Calculated properties

## NbSi2 (No. 180), Ti at the Si position
DFT (r2SCAN) results
remark: not checked against measurements
heat of solution of titanium (references: bulk Ti and bulk Si): 0.94 eV

## second transition state in the aqueous cleavage of the Si-O bond of Si(OSiH3)2(OH)-OH (a cluster model of SiO2) by OH⁻, 3 further explicit waters, etchant at 1 mol/L, associative path; at this point: Si-O breaks and H transfer
ωB97M-V/SMD//B3LYP-D4 results
Wiberg index of the scissile Si–O bond to the leaving group: 0.19
IAO partial charge of the central Si: 1.89 e
q_IAO(leaving O): -0.90 e

## Mo2C (Pbcn), interstitial O, under 1 bar of O2, if no compound forms
r²SCAN+rVV10 on rescaled r²SCAN geometries results
remark: not checked against measurements; the lowest interstitial has a host atom off its site, which may take a high barrier to reach; in the undisturbed crystal it would dissolve less, bind to vacancies more strongly and perhaps move faster
log₁₀ solubility of O (O/host atomic ratio) at 800 °C: -2.4

## adsorbate-free Rh(111) surface, ordered monolayer of the phosphonic acid C6H7O3P (R-PO(OH)2 → RPO3H* + ½ H2, R = phenyl), 3.22 molecules per nm², 1 per cell
r²SCAN+rVV10 on rev-vdW-DF2 geometries results
remark: this kind of calculation missed its lab check; such changes were mostly too negative
change in work function after coating (Δφ): -1.57 eV

## monoclinic ZrO2, Mg at the Zr position, net spin 1 μB at charge +1 and 0 μB at charge 0
hybrid DFT (HSE06) results
remark: the same atoms are lower as another defect; the host also self-traps holes; such energies were too low in their lab check
E_opt (vertical), hole photoionization to the valence band from charge +1: 2.18 eV

## rhombohedral perovskite LaAlO3, N at the O position, net spin 1 μB at charge +4 and 0 μB at charge +3
DFT (r2SCAN) results
remark: it has rearranged away from the named sites; one charge would lose its carrier to a band; such values missed their lab check
1D effective phonon energy ħΩ, charge +4, +4/+3 CCD: 29 meV
Franck–Condon shift dFC in charge state +3, from the geometry of charge state +4: 1.31 eV
HR factor, q = +3, starting at the q = +4 geometry: 33
1D effective phonon energy ħΩ, charge +3, +4/+3 CCD: 34 meV
emission FWHM at 0 K for electron capture in charge state +4: 0.59 eV

## Pd2Al3 (P-3m1), free-standing 0.64 nm diameter [10-10] nanowire, 15 atoms per repeat, as Al9Pd6, 300 K, current along the wire
PBEsol + non-self-consistent spin-orbit coupling on rescaled r²SCAN geometries results
remark: not checked against measurements; partly reconstructed from the ideal cut
G_ball: 3.10 G₀
ballistic Landauer conductance per cross-sectional area G/A: 0.738 ×10¹⁵ S/m²
specific ballistic conductance (G/A) divided by its bulk value: 1.30
σ/σ_bulk (same constant τ): 0.694

## first intermediate in the aqueous cleavage of the Si-O bond of Si(OH)F2-OSi(OH)3 (a cluster model of SiO2) by HF with HCl, 3 further explicit waters, etchant at 1 mol/L, its parts already together, associative path; at this point: adduct
B3LYP-D4/C-PCM results
length of the Si–O bond to the leaving group: 1.651 Å

## In-Ga-O in the amorphous phase (In:Ga at. ratio 2:1), O atom (bonded to 2 In and 1 Ga at 1.85 to 2.18 Å), defect-free, quenched sample 5
DFT (r2SCAN) results
remark: such values missed their lab check; a learned potential made the glass
¹⁷O quadrupolar coupling constant C_Q: 4.69 MHz
EFG asymmetry parameter η: 0.49

## amorphous In-Ga oxide (In:Ga = 1:2), Ga atom (bonded to 4 O; 2.35 Å from the defect) at an O vacancy holding two H (charge +2; as one H on metal and a hydroxyl; the missing O was bonded to 2 In and 1 Ga; nearest metals Ga at 1.9 Å, In at 2.3 Å, In at 2.4 Å, In at 3.4 Å and Ga at 3.5 Å)
DFT (r2SCAN) results
remark: not checked against measurements; a learned potential made the glass; includes a lasting rearrangement of the glass; without the cell's charged background, about 0.2 eV higher per unit of positive charge; with the core hole its sign may differ
ΔEB(Ga 1s, initial state) with respect to the pristine-film Ga average: 0.14 eV
initial-state contribution to the Ga 1s binding energy shift, referenced to the same atom with no defect present: 0.24 eV

## HfO2 (No. 29), N–Y defect pair (N_O–Y_Hf), in its lowest form at each charge
DFT (r2SCAN) results
remark: not checked against measurements
trap level Et − Ev (2+/1+): 0.86 eV
linear pressure coefficient of ε(+2/+1) − E_VBM: -2 meV/GPa
pressure coefficient of EC − ε(+2/+1): 13 meV/GPa

## formation of CH3Si(CH3)2GeH2Cl from SiCl(CH3)3 and GeH2 via gas-phase insertion
PW6B95-D3(BJ)//ωB97X-D3(BJ) results
heat of reaction ΔH at 298 K: -133.0 kJ/mol

## reaction Sc(Me-amd)Cp2* → Sc(Me-amd)(Cp)* + (Cp)* on Al/Sc-terminated Al3Sc(111) precovered with 6.9 CH3 per nm², 2.03 nm² cell, Me-amd: N,N'-dimethylacetamidinate
r²SCAN+rVV10//rev-vdW-DF2 results
remark: the same calculation in rev-vdW-DF2 missed its lab check on clean surfaces' barriers; only an estimate, as no saddle converged
activation barrier relative to the adsorbed reactant: 1.96 eV
energy of the activated complex relative to the reactant in the gas phase: 1.24 eV

## amorphous Ga-Zn oxide (Ga:Zn = 1:5), Ga atom (bonded to 4 O; 2.95 Å from the defect) at an O vacancy holding one H (charge +1; as H on metal; the missing O was bonded to 4 Zn; nearest metals Zn at 1.9 Å, Zn at 2.0 Å, Zn at 2.0 Å, Zn at 2.4 Å and Zn at 3.1 Å)
LAK on r²SCAN geometries results
remark: such values missed their lab check; a learned potential made the glass
⁷¹Ga C_Q: 12.3 MHz

## Mo(acac)2 + O → Mo(acac) + CH3C(O)2CHC(CH3)O, all adsorbed on Mo(111), acac: acetylacetonate
harmonic transition-state theory on RPBE//rev-vdW-DF2 results
200 °C forward rate constant per site at unit coverages, log10(k/s⁻¹): -4.0
300 °C forward rate constant per site at unit coverages, log10(k/s⁻¹): -1.0
400 °C forward rate constant per site at unit coverages, log10(k/s⁻¹): 1.1
log10 of the reverse rate coefficient in s⁻¹ per surface site at 300 °C, for unit coverages of the reacting species: 3.7

## tetragonal GeO2, migration of the He interstitial, path: the lowest for long-range travel along one line, charge 0
hybrid DFT (HSE06) results
remark: not checked against measurements
E_mig: 0.15 eV
migration volume ΔVm = ∂Em/∂P: 0.5 Å³
strain derivative of the migration barrier for biaxial strain in the (001) plane (tensile positive): -19 meV/%
dE_m/dε (uniaxial stress ∥ [100], tensile ε > 0): -5 meV/%

## β-Ga2O3, C at the O position, charge -1, spin 1/2, on the O site with 3 Ga at a mean 1.87 Å, about Cs symmetry, nucleus: Ga with 4 O at 1.84 to 1.85 Å, 3.36 Å from the atom with the most spin, mean of 2 alike
DD-PBE0 on HSE06 geometries results
Voronoi spin population of the atom: 0.000 electrons

## Cl-terminated Si0.5Ge0.5(100)-(2×1) (one Cl per dimer atom), one impact of a neutral 35 eV Ar atom, incident along the normal, aimed at a point 0.1 Å from the highest Si atom, on a line that passes 0.64 Å from Cl 1.9 Å above the top and 0.10 Å from Si at the top, slab at 0 K
DFT (r2SCAN) results
remark: not checked against measurements; the slab is thin for this impact; one trajectory, not a mean
E(relaxed slab) + E(departed species at rest) − E(initial slab) − E(free projectile): 5.28 eV

## β-Si3N4 (P63/m), interstitial P, charge +2, 1 unpaired electron, no free-carrier scattering, 1e20 defects/cm³, averaged over directions
PBEsol (partly with r²SCAN force constants) + T-matrix and Boltzmann transport results
remark: the same calculation in r2SCAN missed its lab check on dopants that give free carriers; the defect's scattering is probably a little low; leaves out scattering by the defect's spin or reorientation; this method makes the pure crystal's conductivity far too high; a defect's relative effect may be much too large
reduction in lattice thermal conductivity at 300 K: 48 %

## amorphous oxide with a metal composition of In:Ga:Zn = 3:2:1, Zn atom (bonded to 4 O; to 5 O without the defect; 2.83 Å from the defect) at interstitial H (charge +1; as a hydroxyl; nearest metals Ga at 2.4 Å, Zn at 2.4 Å, Zn at 2.6 Å, In at 2.6 Å and In at 2.7 Å)
LAK on r²SCAN geometries results
remark: such values missed their lab check; a learned potential made the glass
⁶⁷Zn quadrupolar coupling constant C_Q: 21.5 MHz

## the aqueous equilibrium [Mg(C6H5O2)(H2O)4]⁺ ⇌ [Mg(C6H4O2)(H2O)4] + H⁺, ligand, in any protonation state: catecholate
ωB97M-V/C-PCM//B3LYP-D4 with no outer waters and a literature proton hydration energy results
remark: the same calculation in ωB97M-V/SMD missed its lab check
acid ionization constant (pK_a) at 25 °C: 8.4

## otherwise H-covered Si(110), band of the Si-H stretch of SiH bonded to three Si (one mode per cell) at the reacting site after the step Si2H6(g) → SiH3* + SiH3* (at two bonded surface atoms (bare Si and bare Ge)), 1.3 nm² cell
DFT (PBEsol) results
remark: not checked against measurements; the product may have lower forms; rough, from few k-points
IR intensity per cell summed over both in-plane directions: 110 km/mol

## Si-H bond of SiH2(SiH3)-H, a model cluster for silicon, oxidized by aqueous H2O2 in the presence of F⁻, 3 further explicit waters, etchant at 1 mol/L, its parts already together, multistep oxidation
ωB97M-V/C-PCM//B3LYP-D4 results
remark: this method missed its lab check
reactant-complex free energy at 25 °C, referenced to the free reactants: 29.6 kJ/mol
activation free energy from the separated reactants to the first transition state (Si–F bond formation) at 25 °C: 60.8 kJ/mol
Gibbs energy of the addition intermediate at 25 °C measured from the isolated reactants: 52.6 kJ/mol
ΔG(TS2) vs. separated reactants (O–H formation, Si–H and O–O scission, H transfer, 25 °C): 126.0 kJ/mol
Gibbs free energy of the product complex relative to the separated reactants at 25 °C: -390.4 kJ/mol

## OH-covered a-SiO2 with 4.1 OH sites per nm², reaction (O)2Al(OiPr)* + H2O → (O)2Al(OH)* + iPrOH (co-reactant's ligand exchange; following O-H* + AlMe2(OiPr) → O-AlMe(OiPr)* + CH4 and then O-H* + O-AlMe(OiPr)* → (O)2Al(OiPr)* + CH4; the grafted Al is bonded to two O, one OH and one Si of the surface), 1.45 nm² cell
HSE06-D3(BJ)//r²SCAN+rVV10 results
remark: not checked against measurements; includes a rearrangement of the surface; one patch of a glass that a learned potential made
E_ads before reaction (negative = bound): -1.20 eV

## hafnon (HfSiO4), P–P defect pair (P_Si–P_Si), charge +1, spin 1/2, about C1 symmetry, nucleus: O with 1 P at 1.68 Å and 2 Hf at 2.13 to 2.15 Å, 1.68 Å from the atom with the most spin
r²SCAN on HSE06 geometries results
remark: this charge is never the stable one
CQ(¹⁷O): -3.99 MHz
Voronoi spin population of the atom: 0.166 electrons

## near-interface Ti_Si in SiO2/4H-SiC (polar faces), 1.3 Å into the 4H-SiC from interface 2, the C face, (000-1), of 4H-SiC against SiO2, at a site bonded to 4 C
hybrid DFT (HSE06) results
remark: one site in one model; one charge is only metastable; includes a wider rearrangement of the stack
thermodynamic charge-state transition energy (+2/+1) measured from the valence band top of 4H-SiC: -1.08 eV
+2/+1 transition level below the CBM of 4H-SiC: 4.21 eV
(+2/+1) charge transition level above the a-SiO2 VBM: 1.29 eV
depth of the (+2/+1) defect level below the conduction band edge of amorphous SiO2: 6.18 eV

## BeTe (F-43m), intrinsic stacking fault on (111)
PBEsol on r²SCAN geometries results
electron potential-energy step across the fault, towards the cation face: -0.046 eV

## Y substituting for Cu in amorphous Cu50Ta50, mean over sites
PBEsol on r²SCAN geometries results
remark: not checked against measurements; a learned potential made the glass; only 2 sites gave a value
ΔE_sub, reference: bulk Y, bulk Cu: 1.43 eV

## h-BN (No. 194), B–H defect pair (B_N–H_i), at the measured lattice, charge 0, Cs symmetry
hybrid DFT (HSE06) results
minimum H-B bond distance at the defect site: 1.237 Å

## OsAl (No. 221), Ti solute, rich limits set by the pure elements or spontaneous vacancies, ignoring other compounds
RPBE on r²SCAN geometries results
remark: the same calculation in r2SCAN missed its lab check
equilibrium activation energy Q for diffusion via Al vacancies in the Os-rich limit, measured from its lowest-energy site: 6.16 eV
equilibrium activation energy for diffusion by the Al vacancy mechanism, relative to its most stable site (Al-rich limit): 6.97 eV

## clean TiN(100), surface Ti atom (bonded to 5 N, and to Cl of the adsorbate; 0.1 Å below the adsorbate-free surface's top heavy atom; one of 3 alike) beside the adsorbed product of the step ZrCl4 → ZrCl3* + Cl*, coverage 0.86 per nm²
RPBE ΔSCF on r²SCAN+rVV10 geometries results
remark: its lab check passed, but had no case like this; the product may have lower forms
XPS chemical shift of Ti 2p3/2 from the substrate component: 0.05 eV

## amorphous InGaZnO4 of low density (5.53 g/cm³), O atom (neighbours Ga at 1.90 Å (which has 5 O), In at 2.06 Å (5 O), In at 2.18 Å (6 O)), defect-free, quenched sample 6, 1 eV broadening, energy scale calibrated to ZnO's measured peak
LAK with a full core hole on r²SCAN geometries results
remark: not checked against measurements; a learned potential made the glass
peak absorption cross section at the oxygen K edge (1st peak out of 4): 0.62 Mb
X-ray absorption cross-section σ at the 2nd of 4 O K-edge peaks: 0.85 Mb
oxygen K-edge X-ray absorption cross section at peak 3 of 4: 0.75 Mb
σ_abs at the 4th of 4 O K-edge maxima: 0.38 Mb